Computed values

compound; symmetry; system; functional; remark; result
cubic OsInBa2O6(1 1 1) surface; Fm-3m, #225; -; r2SCAN; -; "energy of adsorption of H2O at a metal or metalloid ion site -0.69 eV; energy of adsorption of CO at a metal or metalloid ion site -0.23 eV; cation-site adsorption energy of CO relative to that of H2O 0.46 eV"
perovskite TiGdO3(1 0 0) surface; -; -; r²SCAN+U; with the H2O split; "energy of adsorption of H2O at a metal or metalloid ion site -2.01 eV; cation-site adsorption energy of CO relative to that of H2O 0.82 eV"
monoclinic Ge2VO6(1 1 0) surface; C2/c, #15; -; r²SCAN+U; -; "energy of adsorption of H2O at a metal or metalloid ion site -0.98 eV; energy of adsorption of CO at a metal or metalloid ion site -0.30 eV; cation-site adsorption energy of CO relative to that of H2O 0.68 eV"
triclinic VSc2O5(0 1 1) surface; P1, #1; -; r²SCAN+U; -; "energy of adsorption of H2O at a metal or metalloid ion site -1.43 eV; energy of adsorption of CO at a metal or metalloid ion site -0.60 eV; cation-site adsorption energy of CO relative to that of H2O 0.83 eV"
trigonal VCa2O3(10-12) surface; P-3m1, #164; -; r²SCAN+U; with the H2O split; "energy of adsorption of H2O at a metal or metalloid ion site -1.07 eV; cation-site adsorption energy of H2O relative to that of NH3 -0.37 eV"
scheelite WSrO4(0 0 1) surface; -; -; r2SCAN; -; "energy of adsorption of H2O at a metal or metalloid ion site -0.80 eV; energy of adsorption of CO at a metal or metalloid ion site -0.29 eV; cation-site adsorption energy of CO relative to that of H2O 0.52 eV"
cubic Fe2GeO4(2 1 1) surface; Fd-3m, #227; on: cation, u: Fe 4; r²SCAN+U with 4 eV on Fe; with the H2O split; energy of adsorption of H2O at a metal or metalloid ion site -2.96 eV
monoclinic V2CrLi3O6(1 0 0) surface; C2/m, #12; -; r2SCAN; with the H2O split; "energy of adsorption of H2O at a metal or metalloid ion site -0.74 eV; cation-site adsorption energy of CO relative to that of H2O -0.10 eV"
MgNb3O8; Cm; (010) surface; r2SCAN; with the H2O split; "energy of adsorption of H2O at a metal or metalloid ion site -1.23 eV; cation-site adsorption energy of H2O relative to that of NH3 0.14 eV"
rock-salt BaO(1 1 1) surface; Fm-3m, #225; on: cation; r2SCAN; with the H2O split; energy of adsorption of H2O at a metal or metalloid ion site -2.38 eV
orthorhombic CrSmO3(1 0 0) surface; Pnma, #62; on: cation; r²SCAN+U; with the H2O split; energy of adsorption of H2O at a metal or metalloid ion site -2.23 eV
MnFe3O5; Cmcm; (130) surface; r²SCAN+U; -; "energy of adsorption of H2O at a metal or metalloid ion site -0.96 eV; energy of adsorption of NH3 at a metal or metalloid ion site -0.96 eV; cation-site adsorption energy of H2O relative to that of NH3 0.01 eV"
Al4V2O9; P-3c1; (01-12) surface; r²SCAN+U; with the H2O split; "energy of adsorption of H2O at a metal or metalloid ion site -1.58 eV; cation-site adsorption energy of H2O relative to that of NH3 -0.10 eV"
rhombohedral Ti3La4O12(0001) surface; R-3, #148; -; r2SCAN; -; "energy of adsorption of H2O at a metal or metalloid ion site -0.92 eV; energy of adsorption of CO at a metal or metalloid ion site -0.32 eV; cation-site adsorption energy of CO relative to that of H2O 0.60 eV"
monoclinic VKSi2O6(1 1 0) surface; C2/c, #15; on: cation; r²SCAN+U; -; "energy of adsorption of H2O at a metal or metalloid ion site -0.86 eV; energy of adsorption of NH3 at a metal or metalloid ion site -1.04 eV; cation-site adsorption energy of H2O relative to that of NH3 0.18 eV"
Ag2GaAlO4; P-3m1; (10-10) surface; r2SCAN; with the H2O split; "energy of adsorption of H2O at a metal or metalloid ion site -0.93 eV; cation-site adsorption energy of CO relative to that of H2O 0.54 eV"
monoclinic W2Y2O7(0 1 0) surface; C2/m, #12; -; r²SCAN+U; with the H2O split; "energy of adsorption of H2O at a metal or metalloid ion site -2.04 eV; cation-site adsorption energy of H2O relative to that of NH3 -0.47 eV"
monoclinic WNiCa2O6(0 1 0) surface; P21/c, #14; -; r²SCAN+U; with the H2O split; "energy of adsorption of H2O at a metal or metalloid ion site -1.74 eV; cation-site adsorption energy of CO relative to that of H2O 1.28 eV"
triclinic LiCrPO4F(0 0 1) surface; P-1, #2; on: cation; r²SCAN+U; -; energy of adsorption of H2O at a metal or metalloid ion site -1.21 eV
In2V2O7; C2/m; (010) surface; r²SCAN+U; -; "energy of adsorption of H2O at a metal or metalloid ion site -0.63 eV; energy of adsorption of NH3 at a metal or metalloid ion site -0.60 eV; cation-site adsorption energy of H2O relative to that of NH3 -0.03 eV"
monoclinic VHfO4(0 1 0) surface; P2/c, #13; on: cation; r²SCAN+U; -; "energy of adsorption of H2O at a metal or metalloid ion site -1.08 eV; energy of adsorption of NH3 at a metal or metalloid ion site -1.22 eV; cation-site adsorption energy of H2O relative to that of NH3 0.14 eV"
rhombohedral Ti3Y4O12(0001) surface; R-3, #148; -; r2SCAN; -; "energy of adsorption of H2O at a metal or metalloid ion site -0.96 eV; energy of adsorption of CO at a metal or metalloid ion site -0.39 eV; cation-site adsorption energy of CO relative to that of H2O 0.57 eV"
BaMnTeO6; P312; (11-22) surface, on: cation; r2SCAN; with the H2O split; "energy of adsorption of H2O at a metal or metalloid ion site -1.46 eV; cation-site adsorption energy of CO relative to that of H2O 0.98 eV"
AlV3O9; C2/c; (100) surface, on: cation, u: V 0; r²SCAN+U with 0 eV on V; with the H2O split; "energy of adsorption of H2O at a metal or metalloid ion site -1.49 eV; cation-site adsorption energy of H2O relative to that of NH3 0.24 eV"
tetragonal Cr2SrO7(1 0 1) surface; P42/nmc, #137; -; r2SCAN; -; "energy of adsorption of H2O at a metal or metalloid ion site -1.05 eV; energy of adsorption of NH3 at a metal or metalloid ion site -0.92 eV; cation-site adsorption energy of H2O relative to that of NH3 -0.13 eV"
monoclinic Cd2Li3SbO6(1 0 -1) surface; C2/m, #12; -; r2SCAN; -; energy of adsorption of H2O at a metal or metalloid ion site -0.85 eV
In7GeIrO8; F-43m; (110) surface; r2SCAN; -; "energy of adsorption of H2O at a metal or metalloid ion site -1.21 eV; energy of adsorption of CO at a metal or metalloid ion site -0.32 eV; cation-site adsorption energy of CO relative to that of H2O 0.89 eV"
monoclinic W4Gd2O15(0 1 0) surface; P21/c, #14; -; r²SCAN+U; -; "energy of adsorption of H2O at a metal or metalloid ion site -1.40 eV; energy of adsorption of NH3 at a metal or metalloid ion site -1.40 eV; cation-site adsorption energy of H2O relative to that of NH3 0.00 eV"
trigonal V2MnBaLi2O8(0001) surface; P-3, #147; -; r²SCAN+U; -; "energy of adsorption of H2O at a metal or metalloid ion site -0.97 eV; energy of adsorption of NH3 at a metal or metalloid ion site -0.70 eV; cation-site adsorption energy of H2O relative to that of NH3 -0.27 eV"
monoclinic V3ErO9(3 1 -1) surface; C2/c, #15; -; r²SCAN+U; with the H2O split; "energy of adsorption of H2O at a metal or metalloid ion site -3.13 eV; cation-site adsorption energy of CO relative to that of H2O 1.63 eV"
rhombohedral Ni4BaO8(0001) surface; R-3m, #166; -; r²SCAN+U; with the H2O split; energy of adsorption of H2O at a metal or metalloid ion site -1.91 eV
tetragonal MoLa2O5(2 0 1) surface; P4/m, #83; -; r²SCAN+U; with the H2O split; "energy of adsorption of H2O at a metal or metalloid ion site -1.42 eV; cation-site adsorption energy of H2O relative to that of NH3 -0.11 eV"